Calculated properties

Q: What does DFT-PBEsol give for wurtzite GaN co-doped with Ca (16.7% of cation sites) and Nb (8.33% of cation sites) (unstressed, one Ga36Ca8Nb4N48 SQS, uniform polarity inversion across the flat-layer hexagonal state) (remark: not checked against measurements)?
A: The ferroelectric switching energy barrier is 294.3 meV per formula unit, the E_reversed − E_initial (dopants fixed in place) is 15.6 meV per formula unit and the spontaneous polarization Ps (half the switched charge along c) is 122.7 μC/cm2.

Q: What does DFT-PBEsol give for Sn-substituted Pca2₁ Hf0.5Zr0.5O2, 6.25% of cation sites (0% biaxially strained (001) film, disorder represented by a single Hf15Zr15Sn2O64 SQS, concerted polarization flip via Pbcm as the oxygens pass between cations from one side of their plane to the other) (remark: not checked against measurements)?
A: The ferroelectric switching energy barrier is 153.4 meV per formula unit, the E_reversed − E_initial (dopants fixed in place) is 0.5 meV per formula unit and the spontaneous polarization Ps (half the switched charge along c) is 68.6 μC/cm2.

Q: What does DFT (LDA) give for wurtzite GaN co-doped with Sr (12.5% of cation sites) and Hf (12.5% of cation sites) (unstressed, one Ga36Sr6Hf6N48 SQS, +P to −P along the lowest unconstrained path located, 48 f.u. switched) (remark: not checked against measurements)?
A: The ferroelectric switching energy barrier is 66.6 meV per formula unit.

Q: What does DFT (LDA) give for polar orthorhombic (Pca21) Hf0.5Zr0.5O2 with Ti on 12.5% of the cation sites ((111) film at -2% biaxial strain, one quasi-random Hf14Zr14Ti4O64 cell, lowest unconstrained path found for polarization reversal in 32 formula units) (remark: not checked against measurements)?
A: The ferroelectric switching energy barrier is 19.3 meV per formula unit.

Q: What does DFT-PBEsol give for polar o-HfO2 co-doped on the cation sublattice with La (6.25%) and Ta (6.25%) ((001)-oriented film at -2% epitaxial strain, biaxial, one Hf28La2Ta2O64 special quasirandom structure, uniform switching in which polar layers become spacers and vice versa) (remark: not checked against measurements)?
A: The ferroelectric switching energy barrier is 57.9 meV per formula unit, the E_reversed − E_initial (dopants fixed in place) is -3.1 meV per formula unit and the spontaneous polarization Ps (half the switched charge along c) is 57.9 μC/cm2.

Task: estimate the r²SCAN+rVV10 result for polar orthorhombic (Pca21) ZrO2 with Ba on 6.25% of the cation sites and compensating vacancies on 3.12% of the O sites ((001) film at -2% biaxial strain, one quasi-random Zr30Ba2O62 cell, uniform polarization reversal with oxygen crossing the cation planes, through Pbcm) (remark: not checked against measurements).
Answer: ferroelectric switching energy barrier 103.1 meV per formula unit, E_reversed − E_initial (dopants fixed in place) 0.1 meV per formula unit and spontaneous polarization Ps (half the switched charge along c) 56.8 μC/cm2

Q: What does DFT-PBEsol give for zinc-doped Hf0.5Zr0.5O2 in the polar Pca2_1 phase, Zn on 3.12% of cation sites with compensating V_O on 1.56% of O sites ((111)-oriented film at 0% epitaxial strain, biaxial, one Zr16Hf15ZnO63 special quasirandom structure, uniform switching through the t-phase) (remark: not checked against measurements)?
A: The ferroelectric switching energy barrier is 44.9 meV per formula unit, the E_reversed − E_initial (dopants fixed in place) is 9.4 meV per formula unit and the spontaneous polarization Ps (half the switched charge along c) is 49.8 μC/cm2.

Q: What does DFT-r2SCAN give for N-doped Pca2₁ HfO2 with N substituting on 3.12% of the anion sublattice and compensating O vacancies on 1.56% of O sites ((111) film, +2% biaxial, Hf32O61N2 cell, uniform reversal (polar and spacer layers interchange)) (remark: not checked against measurements; another path to the same state is lower)?
A: The ferroelectric switching energy barrier is 60.4 meV per formula unit.